Simulation summary

| Compound | Space group | System | Theory | Phonon-limited electrical resistivity at 300 K [μΩ-cm] | Electron MFP at 300 K (r²SCAN, incl. SOC correction if any) [nm] |
|---|---|---|---|---|---|
| Zr7N8 | Fm-3m | spin-orbit: if heavy | phonons alone in r2SCAN, at 300 K | 19.62 | 6.9 |